Relaxed structures from a DFT study of a C vacancy near the interface of SiO2 on 4H-SiC(1-100)

They can include metastable forms and reference structures, such as a clean host or a free molecule. Learned potentials proposed many of the starting structures, and made any amorphous part.

A periodic cell (C159H8O138Si224), relaxed in HSE06:
529
Lattice="12.3112 10.0772 0 -12.3112 10.0772 0 -0.1149 0.7693 25.09" pbc="T T T"
Si -4.696 5.182 0.2
Si 4.537 5.287 0.184
C -4.548 7.084 0.209
C -7.707 7.212 0.155
C 4.628 7.202 0.164
H -9.278 10.03 0.198
H 3.015 10.024 0.188
Si -4.643 15.314 0.24
Si 4.516 15.377 0.18
Si 1.47 5.268 0.331
C 1.488 7.163 0.257
C 7.865 7.201 0.28
Si 1.483 15.359 0.338
C 1.514 17.245 0.266
Si -1.57 5.146 0.366
C -1.568 7.037 0.382
Si -1.544 15.198 0.381
C -1.499 17.074 0.398
Si 3.018 2.779 1.123
Si -9.242 7.763 1.147
Si -6.145 7.781 1.06
Si 3.062 7.756 1.14
Si 6.19 7.813 1.068
C 6.11 9.688 1.134
Si -6.203 12.789 1.148
Si 3.015 12.865 1.137
C -6.216 14.684 1.062
C 6.057 14.686 1.06
Si -0.07 2.58 1.16
Si -3.171 2.734 1.229
C -0.032 4.489 1.181
C -3.163 4.57 1.153
C 3.036 4.672 1.191
Si -3.096 7.758 1.214
Si -0.029 7.751 1.199
C -9.26 9.63 1.22
C -0.077 9.629 1.214
C 3.027 9.624 1.21
C -6.138 9.664 1.173
C -3.116 9.654 1.199
Si -0.013 12.712 1.182
Si -3.123 12.775 1.247
Si 6.048 12.811 1.15
C -3.142 14.622 1.163
C 0.002 14.594 1.205
C 3.036 14.756 1.201
Si 0.018 17.791 1.229
Si 9.403 7.811 1.343
C -0.04 19.656 1.265
Si 7.67 10.385 1.894
C -1.654 1.955 2.046
C 1.508 2.07 2.023
Si -7.71 10.287 2.034
Si 4.57 10.29 2.031
C -7.759 12.189 2.004
C 1.528 12.155 2.05
C 4.528 12.188 2.022
Si 10.698 10.03 2.131
Si -10.8 10.257 2.073
Si -4.643 10.271 2.104
Si -1.587 10.258 2.112
Si 1.494 10.263 2.058
C -4.676 12.167 2.081
C -1.567 12.151 2.09
C 7.578 12.252 2.073
Si -6.203 5.229 2.885
Si -3.133 5.219 2.93
Si -0.034 5.176 2.949
Si 6.119 5.229 2.883
C -6.16 7.126 2.861
C 3.061 7.132 2.925
C 6.164 7.13 2.856
C 3.063 17.213 2.935
Si 3.048 5.245 2.953
C -3.102 7.111 2.964
C -0.025 7.083 2.951
Si -3.114 15.267 2.95
Si -0.018 15.256 2.977
Si 3.049 15.326 2.963
C -3.066 17.138 3.022
C -0.01 17.152 2.986
C 7.724 9.645 3.715
Si -1.595 2.653 3.813
Si 1.505 2.696 3.809
C -4.67 4.61 3.815
C -1.589 4.557 3.806
C 1.511 4.586 3.84
C 4.591 4.603 3.807
Si -4.645 7.739 3.821
Si -1.559 7.726 3.844
Si 1.517 7.736 3.828
Si 7.688 7.747 3.793
Si -7.701 7.755 3.794
Si 4.614 7.753 3.783
C -10.796 9.624 3.846
C -7.709 9.643 3.814
C 1.505 9.625 3.832
C 4.601 9.642 3.8
Si -7.739 12.789 3.798
Si -4.659 12.781 3.84
Si 1.518 12.774 3.83
Si 4.566 12.79 3.808
Si 7.636 12.803 3.836
C -1.57 14.647 3.844
C -4.665 14.666 3.812
C 4.589 14.68 3.817
Si 1.528 17.814 3.85
C -4.639 9.626 3.857
C -1.57 9.614 3.866
C 10.757 9.578 3.921
Si -1.563 12.767 3.851
C 1.523 14.662 3.861
Si -1.54 17.771 3.902
Si 6.156 10.269 4.649
Si -0.015 0.171 4.74
C -0.039 2.066 4.697
Si -9.254 10.259 4.71
Si -6.183 10.265 4.716
Si -3.103 10.255 4.742
Si -0.025 10.252 4.731
Si 3.055 10.256 4.702
Si 9.206 10.251 4.716
C -0.023 12.147 4.721
C 9.184 12.147 4.714
C -9.269 12.155 4.694
C -6.2 12.157 4.693
C -3.11 12.151 4.725
C 3.046 12.151 4.71
C 6.11 12.159 4.689
Si -4.653 5.231 5.593
Si -1.575 5.206 5.589
Si 1.506 5.218 5.613
Si 4.592 5.228 5.582
C -7.708 7.124 5.581
C -4.642 7.12 5.597
C -1.563 7.101 5.61
C 1.515 7.112 5.609
C 4.603 7.123 5.569
C 7.675 7.13 5.58
Si -4.648 15.308 5.586
Si -1.566 15.285 5.62
Si 1.512 15.295 5.632
Si 4.591 15.304 5.592
C 1.521 17.189 5.628
C -1.548 17.169 5.657
C 6.151 9.634 6.439
Si -0.04 2.699 6.472
C -3.108 4.589 6.479
C -0.043 4.587 6.491
C 3.054 4.593 6.49
Si -6.175 7.746 6.479
Si -3.1 7.738 6.492
Si -0.029 7.732 6.502
Si 3.063 7.737 6.479
Si 6.141 7.747 6.462
C -9.258 9.629 6.487
C -6.176 9.632 6.485
C -3.094 9.626 6.508
C -0.028 9.621 6.502
C 3.052 9.625 6.476
C 9.21 9.627 6.492
Si -9.27 12.78 6.465
Si -6.186 12.782 6.458
Si -3.102 12.778 6.496
Si -0.031 12.775 6.491
Si 3.045 12.777 6.477
Si 6.125 12.777 6.457
Si 9.205 12.777 6.485
C -6.188 14.671 6.463
C -3.108 14.668 6.488
C -0.034 14.662 6.512
C 3.058 14.668 6.504
C 6.122 14.667 6.468
Si -3.1 17.816 6.496
Si -0.018 17.811 6.527
Si 3.067 17.817 6.494
C -0.021 19.7 6.513
C 1.495 2.076 7.348
Si 4.602 10.257 7.332
C -7.723 12.155 7.321
C 4.592 12.151 7.324
C 7.663 12.154 7.348
C -1.563 2.083 7.387
Si -10.799 10.259 7.381
Si -7.718 10.26 7.357
Si -4.637 10.261 7.372
Si -1.557 10.261 7.398
Si 1.511 10.255 7.374
Si 7.675 10.261 7.358
Si 10.751 10.261 7.388
C 1.5 12.149 7.361
C -4.648 12.154 7.352
C -1.56 12.16 7.398
C -6.165 7.115 8.246
C 6.148 7.118 8.234
Si -6.187 15.303 8.229
Si 6.123 15.299 8.234
Si -3.101 5.224 8.258
Si -0.051 5.22 8.275
Si 3.054 5.22 8.276
C -3.098 7.117 8.267
C -0.037 7.112 8.286
C 3.064 7.114 8.265
Si -3.102 15.303 8.265
Si -0.046 15.297 8.291
Si 3.057 15.297 8.288
C -3.1 17.196 8.271
C -0.031 17.19 8.305
C 3.067 17.191 8.278
Si 1.486 2.695 9.117
C -4.653 4.593 9.091
C 1.489 4.585 9.141
Si -7.685 7.73 9.145
Si 1.515 7.738 9.147
Si 4.625 7.73 9.133
Si 7.675 7.748 9.147
C -7.711 9.614 9.121
C -4.627 9.631 9.143
C 4.605 9.614 9.102
C 7.682 9.632 9.132
Si -7.718 12.782 9.072
Si -4.647 12.784 9.117
Si 1.489 12.77 9.127
Si 4.596 12.778 9.075
Si 7.665 12.783 9.114
C -4.656 14.671 9.093
Si -1.559 2.709 9.176
C -1.583 4.601 9.204
C 4.609 4.594 9.16
Si -4.633 7.746 9.15
Si -1.579 7.744 9.182
C -10.806 9.627 9.158
C -1.551 9.634 9.175
C 1.504 9.625 9.151
C 10.756 9.634 9.169
Si -1.558 12.787 9.185
C -1.583 14.679 9.214
C 1.492 14.66 9.154
C 4.611 14.668 9.167
Si -1.58 17.822 9.186
Si 1.519 17.817 9.161
C -9.259 12.122 9.9
C -6.202 12.146 9.949
C 3.056 12.119 9.905
C 6.112 12.145 9.949
Si -9.247 10.226 10.006
Si 3.067 10.223 9.995
Si -6.179 10.264 9.988
Si -3.092 10.272 10.043
Si 6.132 10.263 9.979
Si 9.217 10.273 10.035
C -3.115 12.155 10.016
C 9.197 12.155 10.01
C -0.014 2.095 10.097
Si -0.019 10.267 10.082
C -0.012 12.171 10.105
Si -0.023 20.345 10.078
Si -4.661 5.233 10.836
Si -4.663 15.312 10.837
Si 1.481 5.233 10.908
C -7.642 7.112 10.929
C -4.629 7.132 10.933
C 1.518 7.123 10.924
C 4.668 7.113 10.919
C 7.68 7.134 10.93
Si 1.483 15.309 10.918
C 1.521 17.2 10.936
Si 4.648 5.22 10.969
Si -1.594 5.255 11.011
C -1.601 7.148 10.989
Si -1.595 15.333 11.019
Si 4.65 15.295 10.976
C -1.601 17.227 10.993
Si -9.276 12.777 11.595
Si 3.038 12.773 11.6
C 3.033 4.587 11.728
C 6.14 9.679 11.745
Si -6.243 12.754 11.699
Si 6.07 12.752 11.699
C 3.035 14.661 11.736
C -3.191 4.563 11.773
Si 3.112 7.694 11.762
Si -6.133 7.806 11.828
Si -0.03 7.759 11.801
Si 6.176 7.806 11.822
C -9.234 9.567 11.788
C 3.079 9.566 11.778
C -6.17 9.68 11.753
C -3.087 9.696 11.832
C 9.221 9.697 11.826
Si -3.102 12.763 11.785
Si 9.21 12.762 11.779
C -6.105 14.627 11.843
C -3.193 14.642 11.778
C 6.21 14.625 11.845
Si -0.03 17.837 11.807
Si 3.114 17.771 11.772
Si -0.013 2.751 11.912
C -0.047 4.647 11.918
Si -3.137 7.82 11.87
C -0.016 9.623 11.879
Si -0.011 12.827 11.92
C -0.047 14.724 11.927
Si -3.139 17.898 11.867
C -0.019 19.702 11.876
C 1.615 2.052 12.639
Si -7.717 10.282 12.64
Si 4.595 10.279 12.634
C 1.618 12.125 12.646
C -7.797 12.171 12.574
C -4.708 12.202 12.623
C 4.518 12.168 12.576
C 7.606 12.2 12.621
C -1.575 2.087 12.7
Si -10.74 10.224 12.677
Si 1.575 10.218 12.679
Si -4.661 10.336 12.659
Si 7.649 10.335 12.654
C -1.575 12.164 12.706
Si -1.547 10.292 12.786
Si 10.761 10.293 12.781
O -3.614 4.943 13.126
O -3.62 15.021 13.13
O 3.28 6.924 13.215
O 3.285 16.996 13.222
O -0.075 7.099 13.3
O -0.076 17.178 13.307
Si 2.985 5.335 13.431
Si 2.987 15.408 13.438
O -5.924 7.513 13.457
O 6.384 7.512 13.452
O -3.342 7.573 13.502
Si -5.161 14.524 13.505
Si 7.157 14.523 13.505
O -3.345 17.65 13.498
Si 0.079 5.505 13.605
Si 0.08 15.584 13.614
H -1.643 2.478 13.724
H -1.644 12.554 13.73
O 2.122 2.526 13.919
O 2.127 12.599 13.925
O -5 12.914 13.861
O 7.319 12.912 13.86
H -7.676 9.835 14.047
H 4.634 9.827 14.039
Si -8.55 12.858 14.105
Si 3.766 12.854 14.109
O 1.561 5.247 14.175
O -10.585 9.725 14.209
O -4.7 9.737 14.175
O 1.741 9.706 14.208
O 7.607 9.736 14.17
O 1.563 15.323 14.182
O 3.997 4.405 14.304
Si -4.654 8.112 14.329
Si 7.654 8.111 14.324
O 4 14.478 14.31
O -1.487 9.838 14.361
O 10.819 9.837 14.356
O -5.675 5.121 14.84
O -0.922 5.096 14.803
O -5.685 15.199 14.84
O -0.918 15.178 14.816
O -8.111 12.17 15.472
O 4.205 12.167 15.476
Si 1.767 9.007 15.661
O 2.791 17.832 15.732
Si 1.762 19.092 15.655
O 2.792 7.743 15.758
O 7.655 7.849 15.92
O -4.657 7.853 15.925
Si -1.124 9.431 15.891
Si -1.125 19.508 15.885
O 0.238 8.544 15.958
O 0.237 18.623 15.956
Si -0.971 4.699 16.369
O -7.237 6.42 16.443
Si -0.965 14.772 16.38
Si -6.2 15.246 16.366
Si 6.109 15.251 16.363
O -1.294 3.116 16.458
O 5.082 6.419 16.459
O -1.284 13.188 16.459
O -2.358 8.708 16.61
O -2.351 18.772 16.604
O -10.021 10.112 16.736
O 2.297 10.109 16.736
Si -8.325 7.537 16.817
Si 3.995 7.536 16.839
O -0.792 10.714 16.792
O 11.512 10.718 16.785
Si -8.109 12.924 16.904
Si 4.208 12.925 16.906
O 5.492 13.877 16.948
O -6.824 13.875 16.951
O 2.954 3.855 17.085
O 0.456 4.94 17.134
O -2.177 5.471 17.097
O -7.684 9.032 17.077
O 4.634 9.035 17.085
O 2.961 13.933 17.091
O 0.462 15.012 17.145
O -2.17 15.536 17.117
O -4.88 5.29 17.232
Si -3.81 8.383 17.241
Si 8.509 8.373 17.235
O -4.871 15.349 17.227
Si -0.618 2.051 17.469
Si -0.611 12.125 17.474
O 0.929 2.44 17.72
Si -8.713 10.159 17.702
Si 3.602 10.162 17.705
O 0.938 12.509 17.718
Si 1.537 3.937 17.833
Si 1.543 14.006 17.84
O -8.121 11.654 17.913
O 4.197 11.656 17.916
Si -3.516 5.555 18.001
O -4.539 9.663 17.979
O 7.797 9.66 17.973
Si -3.516 15.623 18.008
O 3.282 7.123 18.238
O 3.248 17.196 18.202
O -3.643 7.162 18.331
O -3.647 17.232 18.327
O -1.286 2.15 18.928
O -1.276 12.231 18.933
O -3.446 4.392 19.145
O -9.116 9.61 19.173
O 3.2 9.621 19.178
O -3.458 14.471 19.164
O 1.827 4.351 19.365
O 1.829 14.405 19.376
Si -8.974 8.032 19.538
Si -4.315 10.237 19.518
Si 8.022 10.227 19.512
Si 3.334 8.049 19.567
O -2.746 9.823 19.653
O 9.584 9.796 19.669
O -4.44 11.899 19.812
O 7.895 11.888 19.788
O -7.491 7.782 20.114
O 4.796 7.812 20.2
Si -3.766 13.367 20.341
Si 8.547 13.361 20.316
O -0.633 8.194 20.356
O -0.599 18.288 20.394
Si -1.036 2.209 20.525
O 2.063 7.667 20.459
O -5.326 9.35 20.484
O 7.004 9.348 20.473
Si -1.039 12.264 20.533
O 2.092 17.72 20.463
Si -1.655 9.404 20.764
Si -1.627 19.498 20.785
Si 1.217 4.37 20.86
Si 1.211 14.429 20.868
O 0.199 3.125 20.994
O 0.402 5.768 21.032
O 0.193 13.184 21.01
O 0.403 15.834 21.025
O -2.407 2.849 21.089
Si 0.599 7.375 21.064
Si -6.234 8.101 21.072
Si 6.105 8.113 21.092
O -0.794 10.75 21.06
O 11.525 10.78 21.07
O -2.409 12.906 21.096
Si 0.628 17.438 21.074
O -5.404 6.72 21.281
O 6.928 6.723 21.27
O 7.765 14.294 21.429
O -4.505 14.319 21.476
O 2.436 4.173 21.942
O -2.639 8.992 21.968
O 9.732 9.056 22.027
O 2.426 14.237 21.956
Si -4.532 5.674 22.176
Si -4.496 15.793 22.193
O -3.09 6.445 22.361
O -3.066 16.588 22.369
O -6.919 8.389 22.502
O 0.593 7.892 22.582
O 5.517 8.415 22.561
O 0.668 17.921 22.598
Si -2.95 7.904 23.085
O 2.914 8.902 23.117
Si -2.899 18.029 23.126
O -9.439 9.102 23.199
Si 2.74 4.517 23.496
Si 2.729 14.591 23.507
Si 4.445 8.938 23.625
Si -7.882 8.983 23.631
O -5.012 5.488 23.726
Si 1.388 8.766 23.661
O 0.766 10.285 23.712
O 4.824 10.536 23.738
Si 1.347 18.874 23.685
O 0.529 20.303 23.699
O 4.09 5.424 23.768
O -7.34 10.527 23.759
O 7.496 11.039 23.809
O 4.071 15.511 23.767
O -4.966 15.653 23.756
O 1.45 5.417 23.917
O -4.325 8.25 23.923
O -1.815 10.948 23.918
O -4.658 10.989 23.883
O 1.439 15.486 23.932
H -1.646 5.507 24.043
O 8.061 8.316 23.989
O -1.679 8.122 24.07
H -1.624 15.543 24.061
O -1.609 18.173 24.094
O 10.22 10.832 24.351
Si 6.032 11.237 24.537
O 2.847 3.266 24.565
Si -0.326 11.104 24.589
Si -6.131 11.214 24.575
Si -3.236 11.29 24.626
O 2.849 13.346 24.582
Si 11.834 11.035 24.68
O -0.191 2.573 24.776
Si 8.755 11.433 24.774
O -0.087 12.719 24.793
O -6.337 12.823 24.762
O 5.867 12.844 24.762
O -3.223 12.909 24.836
O 8.963 13.054 24.766
